Calculated properties

HSE06 predicts that a (11-20)-oriented surface of Hf2Ta2CN3 (P-3m1) (7.7 Å thick layer) has a D(E) averaged from about 0.2 eV below to about 0.2 eV above EF of 0.328 states/eV per atom.
r2SCAN gives Os5Ru4As6 (R3) an atomic volume of 15 Å³/atom.
r2SCAN gives the point defect Va_Ir^{0} in Ir3Si7 (Im-3m) (40-atom host supercell) a mean radial shift ⟨Δr⟩ of the defect's first neighbours (negative if inward) of -0.171 Å and a max. displacement of host atoms of 0.239 Å.
AM05 gives Pb3Sn2S4Se (Imm2) a theoretical E_gap (HOMO-LUMO) of 0.000 eV.
r2SCAN gives the point defect Va_Cu^{0} (11-fold site) in TiCu2Al3 (Pm) (24-atom host supercell) a mean radial shift ⟨Δr⟩ of the defect's first neighbours (negative if inward) of -0.017 Å and a max. displacement of host atoms of 0.101 Å.
HSE06 predicts that Ta4NiPt (I422) has a D(E) averaged from about 0.4 eV below to about 0.4 eV above EF of 0.601 states/eV per atom, a GH of 113.3 GPa, an isotropic Young's modulus in the Voigt–Reuss–Hill (VRH) scheme of 294.6 GPa, a Poisson's ratio (Hill) of 0.299, a longitudinal sound velocity vl (polycrystalline) of 4.914 km s⁻¹ and an isotropic aggregate VS of 2.629 km s⁻¹.
MS-PBEl gives a (110)-oriented surface of V2CoPd (P4/mmm) (3.7 Å thick layer) a work function φ of 4.4 eV.
MACE-MPA-0 (machine-learned potential) gives Ta4Nb5 (I4/mmm) a GH of 16.74 GPa, an isotropic Young's modulus in the Voigt–Reuss–Hill (VRH) scheme of 48.66 GPa, an elastic constant C11 of 234.0 GPa, an elastic constant C12 of 144.9 GPa, an elastic constant C13 of 145.6 GPa and an elastic constant C33 of 233.2 GPa.